Computed values

* ordered Hf₀.₅Zr₀.₅O₂ (space group Pc), Sc–W complex (Sc_Hf–W_Hf), polar orthorhombic phase, Hf and Zr in alternate (001) planes, charge 0, spin 1/2, about C1 symmetry, nucleus: Zr with 7 O at 2.03 to 2.25 Å, 3.47 Å from the atom with the most spin: DD-PBE0 on HSE06 geometries (remark: not checked against measurements) quadrupole interaction constant eQV_zz/h for zirconium-91 21.6 MHz
* monoclinic ZrO₂, Al–vacancy complex (Al_Zr–V_O), charge +2, spin 1/2, on the O site with 3 Zr at a mean 2.09 Å, about C1 symmetry, nucleus: Zr with 6 O at 2.02 to 2.22 Å, 2.15 Å from the atom with the most spin: PBEsol on HSE06 geometries quadrupole interaction constant eQV_zz/h for zirconium-91 -65.9 MHz, Voronoi spin population of the atom -0.014 electrons
* ZrSiO4 (space group I41/amd), Y on Zr's site, charge +1, spin 1, about C1 symmetry, nucleus: Zr with 8 O at 2.06 to 2.31 Å, 7.08 Å from the atom with the most spin: r2SCAN on HSE06 geometries quadrupole interaction constant eQV_zz/h for zirconium-91 -23.5 MHz, Voronoi spin population of the atom -0.013 electrons